| crystal | space group | system | theory | E_surf [J/m^2] |
|---|---|---|---|---|
| Li₅Al₄ | P3̄m1, no. 164 | (101̄0) surface plane, 11.5-Å-thick slab | SevenNet-0 (machine-learned potential) | 0.78 |